{"compound": "Bi1 Nb1 O4", "space_group": "#36", "system": "+2% axial strain along [010] at fixed cross-section", "method": "PET-OMat-S (machine-learned potential)", "energy relative to the unstrained structure [meV/atom]": 1.561, "σ_uniaxial (tensile > 0) [GPa]": 1.765}
{"compound": "B2 Co1 Fe1", "space_group": "#38", "system": "+3% equibiaxial strain in (100), other strain components zero", "method": "PET-OMat-S (machine-learned potential)", "energy relative to the unstrained structure [meV/atom]": 24.74, "half-trace of the in-plane stress tensor (compression negative) [GPa]": 15.57}
{"compound": "Cr1 Fe4 Rh1", "space_group": "#216", "system": "biaxially strained by +0.75% in the (001) plane", "method": "SevenNet-0 (machine-learned potential)", "energy relative to the unstrained structure [meV/atom]": 0.949, "half-trace of the in-plane stress tensor (compression negative) [GPa]": 1.767}
{"compound": "Cd1 Pb3 Se2 Te2", "space_group": "#166", "system": "biaxially strained by -1.5% in the (11-20) plane", "method": "PET-MAD-S 1.6 (machine-learned potential)", "energy relative to the unstrained structure [meV/atom]": 2.403, "half-trace of the in-plane stress tensor (compression negative) [GPa]": -0.875}
{"compound": "Al1 Cu1 Hg2 Se4", "space_group": "#8", "system": "-1% axial strain in the [001] direction", "method": "WC", "energy relative to the unstrained structure [meV/atom]": 0.299, "σ_uniaxial (tensile > 0) [GPa]": -0.405}
{"compound": "Pt1 Rh1 V4", "space_group": "#216", "system": "biaxially strained by +3.6% in the (001) plane", "method": "DFT (r2SCAN)", "remark": "doubtful", "energy relative to the unstrained structure [meV/atom]": 27.12}
{"compound": "Mo3 W1", "space_group": "#10", "system": "+1.5% axial strain along [001] at fixed cross-section", "method": "EAM (force field)", "energy relative to the unstrained structure [meV/atom]": 5.053, "σ_uniaxial (tensile > 0) [GPa]": 6.755}
{"compound": "I2 La2 Pb1", "space_group": "#166", "system": "biaxially strained by +0.5% in the (001) plane", "method": "vdW-DF3-opt1", "energy relative to the unstrained structure [meV/atom]": 0.301, "half-trace of the in-plane stress tensor (compression negative) [GPa]": 0.262}
{"compound": "tetradymite-type Sb2SeTe2", "space_group": "#166", "system": "-3% equibiaxial strain in (11-20), other strain components zero", "method": "vdW-DF-cx", "energy relative to the unstrained structure [meV/atom]": 18.26, "half-trace of the in-plane stress tensor (compression negative) [GPa]": -3.487}
{"compound": "B1 N1", "space_group": "#216", "system": "biaxially strained by +1% in the (111) plane", "method": "PET-OMat-S (machine-learned potential)", "energy relative to the unstrained structure [meV/atom]": 3.578, "half-trace of the in-plane stress tensor (compression negative) [GPa]": 9.515}
{"compound": "CaTiF6", "space_group": "Fm-3m", "system": "-1% biaxial strain in the (001) plane", "method": "PET-MAD-S 1.6 (machine-learned potential)", "energy relative to the unstrained structure [meV/atom]": 2.068, "half-trace of the in-plane stress tensor (compression negative) [GPa]": -1.941}
{"compound": "Ba3Mg2Cu2Bi4", "space_group": "P-3m1", "system": "-1% biaxial strain in the (0001) plane", "method": "SevenNet-l3i5+D3(BJ) (machine-learned potential)", "energy relative to the unstrained structure [meV/atom]": 1.458, "half-trace of the in-plane stress tensor (compression negative) [GPa]": -0.750}
{"compound": "Sc2 Te3", "space_group": "#70", "system": "+1.5% equibiaxial strain in (100), other strain components zero", "method": "DFT (PBEsol)", "energy relative to the unstrained structure [meV/atom]": 3.652, "half-trace of the in-plane stress tensor (compression negative) [GPa]": 1.379}
{"compound": "Pb5HgS6", "space_group": "C2/m", "system": "-1.6% biaxial strain in the (001) plane", "method": "DFT (r2SCAN)", "energy relative to the unstrained structure [meV/atom]": 3.206, "half-trace of the in-plane stress tensor (compression negative) [GPa]": -1.229}
{"compound": "Ga1 Mg4 Pt2 Sn1", "space_group": "#187", "system": "-0.5% axial strain in the [1-100] direction", "method": "SevenNet-0 (machine-learned potential)", "energy relative to the unstrained structure [meV/atom]": 0.088, "σ_uniaxial (tensile > 0) [GPa]": -0.290}
{"compound": "C2 Hg1 N2 Se2", "space_group": "#14", "system": "-1% axial strain in the [010] direction", "method": "r2SCAN+D3(BJ)", "energy relative to the unstrained structure [meV/atom]": 0.083, "σ_uniaxial (tensile > 0) [GPa]": -0.128}
{"compound": "H3GaNF3", "space_group": "Aem2", "system": "+2.25% biaxial strain in the (010) plane", "method": "DFT (r2SCAN)", "energy relative to the unstrained structure [meV/atom]": 1.671, "half-trace of the in-plane stress tensor (compression negative) [GPa]": 1.775}
{"compound": "Ti3Al", "space_group": "P63/mmc", "system": "+2.4% biaxial strain in the (10-10) plane", "method": "SevenNet-0 (machine-learned potential)", "energy relative to the unstrained structure [meV/atom]": 4.991, "half-trace of the in-plane stress tensor (compression negative) [GPa]": 1.978}
{"compound": "phenacite-type Zn2GeO4", "system": "-3% axial strain along [0001] at fixed cross-section", "method": "r2SCAN+D3(BJ)", "energy relative to the unstrained structure [meV/atom]": 8.599, "σ_uniaxial (tensile > 0) [GPa]": -7.047}
{"compound": "Föppl-structure LiO", "system": "biaxially strained by -1.5% in the (10-10) plane", "method": "DFT (r2SCAN)", "energy relative to the unstrained structure [meV/atom]": 2.871, "half-trace of the in-plane stress tensor (compression negative) [GPa]": -3.170}
{"compound": "C5 Mo1 Si3 W1", "space_group": "#160", "system": "-4.5% equibiaxial strain in (0001), other strain components zero", "method": "MACE-MPA-0 (machine-learned potential)", "energy relative to the unstrained structure [meV/atom]": 66.47, "half-trace of the in-plane stress tensor (compression negative) [GPa]": -23.52}
{"compound": "IrRhSi2", "space_group": "P21/m", "system": "-0.5% biaxial strain in the (010) plane", "method": "SevenNet-l3i5 (machine-learned potential)", "energy relative to the unstrained structure [meV/atom]": 0.404, "half-trace of the in-plane stress tensor (compression negative) [GPa]": -0.892}
{"compound": "Co1 Hf4 Zr1", "space_group": "#123", "system": "-1.2% axial strain in the [001] direction", "method": "SevenNet-l3i5 (machine-learned potential)", "energy relative to the unstrained structure [meV/atom]": 0.582, "σ_uniaxial (tensile > 0) [GPa]": -0.780}
{"compound": "C7H9NO2S", "space_group": "#1", "system": "biaxially strained by +1.5% in the (100) plane", "method": "SevenNet-0+D3(BJ) (machine-learned potential)", "energy relative to the unstrained structure [meV/atom]": 0.390, "half-trace of the in-plane stress tensor (compression negative) [GPa]": 0.402}